formula, space group, system, functional, remark, result
a free-standing (110) film of 7 cation layers cut from rock salt (Fm-3m) AlN, -, bare, HSE06 on r2SCAN+rVV10 geometries, not checked against measurements, "surface formation energy (mean of both faces) 3.54 J m-2; total energy minus that of bulk wurtzite (B4, P63mc) 1037.8 meV per cation; energy of the crystal that it was cut from relative to the bulk wurtzite (P63mc) phase 313.3 meV per cation; absolute vacuum-level difference between the two surfaces 0.02 eV"
amorphous Al2O3 with 7.2 OH per nm², -, "Mo(C6H6)2 adsorbed, 1.11 nm² cell, gas at 10 Pa", transition-state theory on ωB97M-V//r2SCAN+rVV10, not checked against measurements; a structure isn't fully relaxed; one patch of a glass that a learned potential made; the slab has a lower form, "base-10 logarithm of the equilibrium fractional coverage of the intact adsorbate at 250 °C, without reactions -3.9"
zinc-blende GaP, F-43m, "Mg on Ga's site next to interstitial H, in its lowest form at each charge", r²SCAN, not checked against measurements, "V_rel (q = 0) 15.5 Å^3; biaxial strain coefficient of the formation energy, (001) plane, tensile strain positive, charge state q = 0 -97 meV/%; strain derivative of the defect formation energy for uniaxial stress along [110] (tensile strain positive), charge state 0, minimum over defect orientations -51 meV/%; strain derivative of the defect formation energy for uniaxial stress along [110] (tensile strain positive), charge state 0, maximum over defect orientations -45 meV/%"
initially clean bixbyite In2O3(111) with 1.7 O atoms per nm² each replaced by 2 F, -, "reaction O(surface) + F2(g) → 2 F(surface) + 1/2 O2(g), 1.78 nm² surface cell", HSE06//r2SCAN+rVV10, not checked against measurements, average reaction energy from zero to this coverage -5.17 eV